At the PET-OMAD-S (machine-learned potential) level, Ti2RhAl3 (space group P3m1) shows a polycrystalline shear modulus in the Voigt-Reuss-Hill approximation of 38.96 GPa, a Young's modulus E in the Hill approximation of 104.7 GPa, a c11 of 159.1 GPa, a c12 of 79.02 GPa, a c13 of 73.21 GPa and a c33 of 248.0 GPa.
According to HSE06, K2SnPbF6 (space group Pm) (remark: doubtful: it includes the strain energy of another functional's geometry) has an energy relative to the composition-weighted average of KSnF3 and KPbF3 in their P21/m forms of 0.827 meV per atom.
According to r²SCAN, TiV2Si2C5 (space group P3m1) (lattice fixed to that of TiNb2Si2C5) has a density of states within about 0.2 eV of the Fermi energy of 0.487 states/eV per atom.
At the PBEsol level, HfRe (space group Pm-3m) shows a mean atomic volume of 17 A^3/atom.
At the PBEsol level, ordered Ga0.2Al0.8Sb (space group I-4m2) (remark: without LO-TO splitting) shows a highest optical phonon frequency at Γ of 334 cm^-1.
At the LDA level, HfZrRu2Sn2 (space group P-4m2) shows a density of states within about 0.2 eV of the Fermi energy of 1.567 states/eV per atom.
At the LDA level, chalcopyrite AgTlSe2 (space group I-42d) shows a calculated E_g of 0.0 eV. In the lab, AgTlSe2 (phase not stated) shows a band gap of 0.72 eV.
According to HSE06+D3, InSiS3 (space group P-31m) (biaxially strained by +1% in the (0001) plane) has a lattice strain Δd/d_0 of the (0001) planes of -0.277 %.
At the LDA level, TiZn2Si (space group P4/mmm) (biaxially strained by -1% in the (001) plane) (remark: without LO-TO splitting) shows a highest optical phonon frequency at Γ of 367 cm^-1.
According to HSE06, ordered Hf0.5Zr0.5B2 (space group Pmmm) has a calculated E_g of 0.0 eV.
According to r²SCAN, Zn2PbSeS3 (space group Cm) (lattice fixed to that of Zn2SnSeS3) has a calculated lowest direct bandgap of 0.706 eV.
According to r²SCAN, Sc2CO (space group R-3m) has a lowest zone-center optical phonon frequency (negative if imaginary) of 86.39 cm^-1.
At the r²SCAN level, TiZrCu2 (space group P4mm) (remark: without LO-TO splitting) shows a highest optical phonon frequency at Γ of 272 cm^-1.
According to PBEsol, BaAgZn2Ga (space group Imm2) (at 2 GPa) has a lowest zone-center optical phonon frequency (negative if imaginary) of 36.47 cm^-1.
At the PBEsol+D3(BJ) level, AlB2P2Sb (space group P3m1) shows a calculated E_g of 0.2 eV.
According to MACE-MPA-0 (machine-learned potential), LaYBi2 (space group C2/m) has a mean atomic volume of 34 A^3/atom.
At the PBEsol level, Zn2Y (space group Fd-3m) shows a mean atomic volume of 18 A^3/atom.
At the HSE12s level, PtAg3 (space group Pm-3m) shows a lowest zone-center optical phonon frequency (negative if imaginary) of 110.3 cm^-1.
According to PBEsol, Na2ZnSiSe4 (space group I-42m) (remark: without LO-TO splitting) has a highest optical phonon frequency at Γ of 406 cm^-1.
At the HSE06+D3(BJ) level, In2Te5 (space group C2/m) shows a lowest zone-center optical phonon frequency (negative if imaginary) of 24.17 cm^-1.
According to MGGAC, RbBrF2 (space group P63/mmc) (+2% biaxial (0001) strain at constant perpendicular cell length) has a calculated lowest direct bandgap of 4.163 eV.
At the PBEsol level, Cs2VI3F (space group Immm) (+3% uniaxial strain along [010], other dimensions held) shows a density of states within about 0.2 eV of the Fermi energy of 0.413 states/eV per atom, a spin polarisation of the electronic states near the Fermi level of 100 %, a maximum site-projected spin moment of 2.331 Bohr magnetons, an elastic strain energy of 3.906 meV per atom and a longitudinal stress in uniaxial tension (+) or compression (−) of 1.183 GPa.
At the MACE-MPA-0 (machine-learned potential) level, Sr3MoO6 (space group C2/m) shows a mean atomic volume of 15 A^3/atom.
At the AM05 level, Mg3Au3Ge (space group R-3m) shows a density of states within about 0.2 eV of the Fermi energy of 0.333 states/eV per atom.